Nb-doped 2H-WS2 (P63/mmc) with 2% of W sites substituted (3.7×10²⁰ cm⁻³), bulk layered crystal, periodic array of neutral dopants, at the undoped r2SCAN+rVV10 lattice, site symmetry -6m2 | r2SCAN+rVV10 (remark: not checked against measurements) | mean nearest-neighbor distance of Nb 2.449 Å | displacement of Nb from the lattice site 0.00 Å | mean nearest-neighbor distance of the replaced atom in the undoped host 2.409 Å
2H-MoTe2 (P63/mmc) with Nb on 3.12% of the Mo sites (4.1×10²⁰ cm⁻³), bulk layered crystal, periodic array of neutral dopants, at the undoped r2SCAN+rVV10 lattice, site symmetry -6m2 | r2SCAN+rVV10 (remark: not checked against measurements) | mean nearest-neighbor distance of Nb 2.768 Å | displacement of Nb from the lattice site 0.00 Å | mean nearest-neighbor distance of the replaced atom in the undoped host 2.722 Å
InGaZnO4 (R3m) with Nb on 25% of the Zn sites (3.1×10²¹ cm⁻³), crystal with Ga and Zn in separate layers, periodic array of neutral dopants, at the undoped r2SCAN lattice, site symmetry 3m | DFT-r2SCAN (remark: not checked against measurements) | mean nearest-neighbor distance of Nb 2.089 Å | shortest nearest-neighbor distance of Nb 2.027 Å | longest nearest-neighbor distance of Nb 2.255 Å | displacement of Nb from the lattice site 0.10 Å | magnetic moment per dopant 2.03 μB | mean nearest-neighbor distance of the replaced atom in the undoped host 1.987 Å